[rev-vdW-DF2] cleavage of WO2Cl2* into WOCl2* + O* on a tetragonal WSi2(112) slab terminated by Si and pre-covered by 4.8 CH3 per nm², 1.24 nm² surface supercell (remark: the saddle has no imaginary mode on a rigid slab; the surface itself rearranges; the layer rearranges into a higher form than its reference, and a lower one may exist): length of the breaking W-O bond in the transition state = 2.54 Å, total net Bader charge of the adsorbed species in the TS geometry = -2.48 e, zero-point energy correction to the forward activation energy = 0.00 eV
[DD-RSH-CAM] MgZnSe2 (P-4m2), Cr on Zn's site, an ordered alloy: nearest-neighbour distance dNN of Cr (neighbour: Se), charge +1 = 2.44 Å, off-center displacement of Cr (charge state +1) = 0.14 Å, nearest-neighbour distance dNN of Cr (neighbour: Se), charge 0 = 2.54 Å, off-center displacement of Cr (charge state 0) = 0.02 Å, nearest-neighbour distance dNN of Cr (neighbour: Se), charge -1 = 2.60 Å, off-center displacement of Cr (charge state -1) = 0.02 Å
[PBEsol on HSE06 geometries] 4H-SiC (P63mc), Sc_Si-Al_Si associate, 4H polytype, charge -1, spin 1/2, on the hexagonal site of Si and the quasi-cubic site of Si, about Cs symmetry, nucleus: Si with 4 C at 1.83 to 1.88 Å, 1.83 Å from the atom with the most spin, mean of 2 alike: Voronoi spin population of the atom = 0.007 electrons
[HSE06 on r2SCAN geometries] a-InGaO (In:Ga = 1:2), Ga atom (neighbours O at 1.77, 1.78 and 1.78 Å; nearest metal Ga at 2.88 Å; 2.45 Å from the defect) at an O vacancy (charge +2; the missing O was bonded to 3 Ga; nearest metals Ga at 2.1 Å, Ga at 2.4 Å, Ga at 2.5 Å, In at 3.2 Å and Ga at 3.3 Å) (remark: such values missed their lab check; a learned potential made the glass): ⁷¹Ga NMR quadrupolar coupling parameter C_Q = 66.8 MHz, quadrupolar asymmetry = 0.09